Simulation summary

Y-Ru-Co compound Y2RuCo, (110)-oriented film, about 7 Å thick, with Cu for the outermost Co by hybrid DFT (HSE06) -> work function Φ 3.68 eV
MgIn2Po4 [I-4, tetragonal], Cd replacing Mg, 1 in 5 by hybrid DFT (HSE06) (remark: doubtful: it includes the strain energy of another functional's geometry) -> ΔE_sub 0.64 eV